Computed values

Task: estimate the ωB97M-V/SMD//B3LYP-D4 result for the first intermediate on the reaction path for Si–O cleavage by OH⁻(aq) in SiO2 modeled as the SiF3-OSi(OH)F2 cluster (3 further explicit waters, etchant at 1 mol/L, associative path; at this point: adduct).
Answer: WBI(Si–O_leaving) 0.70, intrinsic atomic orbital (IAO) charge on the Si center 2.05 e and leaving-oxygen IAO charge -1.03 e

Task: estimate the rev-vdW-DF2 result for the band of the antisymmetric Si-H stretch of SiH2 bonded to I and N (one mode per cell) at the reacting site after the step N-H* + SiH2I2 → N-SiH2I* + HI on (0001) surface of β-Si3N4 bearing 6.0 NH2 and 6.0 NH per square nanometer (cell covering 1.5 square nanometres) (remark: not checked against measurements; the product may have lower forms).
Answer: infrared intensity I⊥ (per cell, field perpendicular to the surface plane) 0.6 km/mol

Task: estimate the rev-vdW-DF2 result for CH adsorbed on Ni/Si-terminated NiSi(111) precovered with 7.8 Si per nm² (1.16 nm² cell) (remark: the surface itself rearranges).
Answer: net atoms-in-molecules (AIM) charge of the adsorbate -1.89 e, adsorption-induced work function change -0.10 eV and maximum harmonic vibrational wavenumber of the adsorbate 2982 cm⁻¹

Task: estimate the r²SCAN+rVV10 result for the reaction PH3(g) → PH2* + H* (dissociative adsorption) at the two atoms of one dimer (bare Si and bare Si) on clean Si0.5Ge0.5(001)-(2×1) surface of a layer commensurate with the silicon lattice (−2.0% in-plane strain) (cell cross-section 2.36 nm² parallel to the surface) (remark: one random arrangement of the alloy).
Answer: length of the newly formed P-Si bond in the product 2.27 Å and length of the newly formed H-Si bond in the product 1.49 Å

Task: estimate the r²SCAN-D4//ωB97X-D3(BJ) result for gaseous SiCl3(NMe2) (name: trichloro(dimethylamino)silane) (remark: not checked against measurements).
Answer: vertical ionization energy 8.86 eV, adiabatic ionisation energy 8.28 eV, adiabatic electron affinity (EA_a) 0.39 eV and anion VDE 2.40 eV

Task: estimate the CCSD(T)//ωB97X-D3(BJ) result for dissociative electron ionisation of an isolated PN molecule into P⁺, neutral N and 2 outgoing electrons (parent molecule: phosphorus mononitride) (remark: not checked against measurements).
Answer: thermodynamic threshold (T = 0 K) 16.56 eV

Task: estimate the r²SCAN+rVV10 result for Mn2(CO)10 on clean Cu(111) (coverage 0.67 per nm², reacted: split into 2 × MnC5O5 (on Cu), 1 Mn-Mn bond opened) (remark: this method missed its lab check; other products may be lower).
Answer: adsorption energy with surface reaction, referenced to the gas-phase molecule (exothermic negative) -2.29 eV

Q: What does r²SCAN+rVV10 give for tetragonal (P42/nmc) HfO2 with Y on 6.25% of the cation sites and compensating vacancies on 1.56% of the O sites (clamped to the polar phase's (111) plane at +2% biaxial strain, in its own lowest orientation, one quasi-random Hf30Y2O63 cell) (remark: the tetragonal cell is distorted, and is tetragonal only on average)?
A: The average AIM (Bader) charge of Y is 2.26 e, the average AIM (Bader) charge of Hf is 2.73 e and the average AIM (Bader) charge of O is -1.37 e.